| Crystal | Space group | System | Method | Defect formation energy at the valence band maximum (q = +2) [eV] | Defect formation energy at the valence band maximum (q = +1) [eV] | Defect formation energy at the valence band maximum (q = 0) [eV] | Defect formation energy at the valence band maximum (q = -1) [eV] | Defect formation energy at the valence band maximum (q = -2) [eV] |
|---|---|---|---|---|---|---|---|---|
| ordered Mg₀.₅Cd₀.₅Te | P3m1 | Te_Cd defect, in the growth limit that most favours this defect | r2SCAN+rVV10 with HSE06 band edges | 0.80 | 1.05 | 1.69 | 3.27 | 4.85 |